Simulation summary

Within DFT-r2SCAN, La₂NiSn₃ (space group Cm) is found to have a wavelength (dip in reflectance) of 450 nm and a reflectance (dip in reflectance) of 48 %.